Computed values

| formula | system | method | remark | result |
|---|---|---|---|---|
| MoO2(acac)2 adsorbed on Mo(110) precovered with 9.1 NH per nm² | 1.75 nm² cell, acac: acetylacetonate | rev-vdW-DF2 | this method missed its lab check on clean surfaces; the layer rearranges into a higher form than its reference, and a lower one may exist; the layer has a lower arrangement that the search missed | adsorption energy (negative if bound) -4.83 eV |
| MoI4* on Si-terminated Mo3Si(110) precovered with 17.7 Si*/nm² | 1.35 nm² cell | rev-vdW-DF2 | this method missed its lab check on clean surfaces; the surface itself rearranges; the search may have missed a lower arrangement of the layer | adsorption energy (negative if bound) -3.40 eV |
| H2O adsorbed on Ru(10-15) precovered with 1.2 chd per nm² | 1.69 nm² cell, chd: 1,3-cyclohexadiene | optB88-vdW//rev-vdW-DF2 | the same calculation in rev-vdW-DF2 missed its lab check on clean surfaces | adsorption energy (negative if bound) -0.66 eV |
| Si2H6 on the Si-terminated tetragonal WSi2(112) surface at an initial O coverage of 12.9 atoms/nm² | 1.24 nm² cell | rev-vdW-DF2 | this method missed its lab check on clean surfaces; the surface itself rearranges; may include a further rebuilding of the surface | adsorption energy (negative if bound) -0.61 eV |
| CH3NCH2 adsorbed on Si-terminated TaSi2(10-12) precovered with 11.8 Si per nm² | 1.53 nm² cell | r²SCAN+rVV10//rev-vdW-DF2 | the same calculation in rev-vdW-DF2 missed its lab check on clean surfaces | adsorption energy (negative if bound) -2.40 eV; change in adsorption energy from the clean surface (positive if weaker) -0.31 eV |
| GeH4 precursor or reactant on an unpassivated β-Si3N4(0001) surface | coverage 0.67 per nm², intact | ωB97M-V//r²SCAN+rVV10 | not checked against measurements; the surface is metastable, as it has a lower form; at best metastable, as a reacted form is lower in r2SCAN+rVV10 | adsorption energy (negative if bound) -0.97 eV |
| H2 adsorbed on the Si-terminated (011) surface of MnP-type RhSi (axes b < a < c) with 8.8 Cl per nm² adsorbed beforehand | 1.58 nm² cell | rev-vdW-DF2 | this method missed its lab check on clean surfaces | adsorption energy (negative if bound) -0.14 eV |
| XeF2 on freestanding 1L-WS2 | coverage 0.72 per nm², intact | rev-vdW-DF2//r²SCAN+rVV10 | not checked against measurements | adsorption energy (negative if bound) -0.23 eV |
| AlF adsorbed on the Rh(100) surface | - | rev-vdW-DF2 | this method missed its lab check | adsorption energy (negative if bound) -3.61 eV; formation energy (against Al(s), HF(g) and H2(g)) -3.56 eV |
| IrCp(CO)2 adsorbed on Ir(111) precovered with 5.0 O per nm² | 1.61 nm² cell | r²SCAN+rVV10//rev-vdW-DF2 | the same calculation in rev-vdW-DF2 missed its lab check on clean surfaces; an adsorbate's ring lies on the surface, and has nearly left its metal | adsorption energy (negative if bound) -3.48 eV; change in adsorption energy from the clean surface (positive if weaker) 0.60 eV |
| EtOH adsorbed on hydroxylated α-Al2O3(1-102), with 4.1 terminal OH and 4.1 bridging OH per nm² | coverage 0.82 per nm², intact | r²SCAN+rVV10 | not checked against measurements | adsorption energy (negative if bound) -1.90 eV |
| Al(CH3CH(CH2)CH3)3 adsorbed on Al/Ni-terminated NiAl(110) precovered with 1.2 iPr-dad per nm² | 1.64 nm² cell, iPr-dad: 1,4-diisopropyl-1,4-diazabutadiene | RPBE//rev-vdW-DF2 | the same calculation in rev-vdW-DF2 missed its lab check on clean surfaces | adsorption energy (negative if bound) 1.34 eV |
| Ru(EtCp)2 adsorbed on fluorinated bixbyite In2O3(111), with 3.4 bridging F per nm² | coverage 0.56 per nm², intact | r²SCAN+rVV10 | not checked against measurements | adsorption energy (negative if bound) -1.39 eV |
| MoH2Cp2 adsorbed on Si-terminated tetragonal MoSi2(112) precovered with 4.8 I per nm² | 1.65 nm² cell | r²SCAN+rVV10//rev-vdW-DF2 | the same calculation in rev-vdW-DF2 missed its lab check on clean surfaces; the surface itself rearranges; the layer rearranges into a higher form than its reference, and a lower one may exist | adsorption energy (negative if bound) -1.10 eV |
| Zr(NEtMe)4 adsorbed on bare Al(111) | coverage 0.69 per nm², intact | vdW-DF2 | the same calculation in r2SCAN+rVV10 missed its lab check | adsorption energy (negative if bound) -0.98 eV |
| tmeda adsorbed on Al-terminated Ni2Al3(10-11) | tmeda: tetramethylethylenediamine | r²SCAN+rVV10//rev-vdW-DF2 | the same calculation in rev-vdW-DF2 missed its lab check | adsorption energy (negative if bound) -1.76 eV; formation energy (against CH4(g), NH3(g) and H2(g)) 4.72 eV |
| SiCl4 adsorbed on the Si-terminated CoSi2(111) surface pre-covered by 9.0 Cl nm⁻² | 1.12 nm² cell | r²SCAN+rVV10//rev-vdW-DF2 | the same calculation in rev-vdW-DF2 missed its lab check on clean surfaces; the surface itself rearranges; may include a further rebuilding of the surface | adsorption energy (negative if bound) -0.36 eV; change in adsorption energy from the clean surface (positive if weaker) 0.06 eV |
| SF6 on the bare In0.5Ga0.5As(110) surface | coverage 0.69 per nm², intact | RPBE-D3//r²SCAN+rVV10 | the same calculation in r2SCAN+rVV10 missed its lab check; the alloy is an ordered stand-in; at best metastable, as a reacted form is lower in r2SCAN+rVV10 | adsorption energy (negative if bound) -0.19 eV |
| atomic I adsorbed on Al-terminated θ-CuAl2(001) precovered with 6.8 CH3 per nm² | 1.46 nm² cell | optB88-vdW//rev-vdW-DF2 | the same calculation in rev-vdW-DF2 missed its lab check on clean surfaces; the surface itself rearranges; the layer rearranges into a higher form than its reference, and a lower one may exist | adsorption energy (negative if bound) -2.35 eV; change in adsorption energy from the clean surface (positive if weaker) 0.47 eV |
| CH3 adsorbed at 2.5 acac nm⁻² precoverage on the Al-terminated RuAl(100) surface | 1.61 nm² cell, acac: acetylacetonate | rev-vdW-DF2 | this method missed its lab check on clean surfaces | adsorption energy (negative if bound) -2.31 eV |
| RuCp2 adsorbed on bare monoclinic ZrO2(001) | coverage 0.93 per nm², intact | ωB97M-V//r²SCAN+rVV10 | not checked against measurements; the surface is metastable, as it has a lower form; a bond of the surface opens | adsorption energy (negative if bound) -1.38 eV |
| NF3 on the bare GaN(10-10) surface | coverage 1.01 per nm², intact | HSE06-D3//r²SCAN+rVV10 | not checked against measurements; at best metastable, as a reacted form is lower in r2SCAN+rVV10 | adsorption energy (negative if bound) -0.32 eV |
| CF2 adsorbed on Si(111), with one F on each top Si atom | coverage 0.87 per nm², intact | r²SCAN+rVV10 | not checked against measurements; an idealized termination; at best metastable, as a reacted form is lower in r2SCAN+rVV10 | adsorption energy (negative if bound) -0.24 eV |
| SiMe3F adsorbed on bare monoclinic HfO2(-111) | coverage 0.76 per nm², intact | RPBE-D3//r²SCAN+rVV10 | not checked against measurements; at best metastable, as a reacted form is lower in r2SCAN+rVV10 | adsorption energy (negative if bound) -0.79 eV |